DFT results

[r²SCAN] HfS2BrCl in P1 (remark: doubtful: it includes the strain energy of another functional's geometry): energy of mixing from HfS2Br2 and HfS2Cl2 in the P-1 structure = 3.907 meV/atom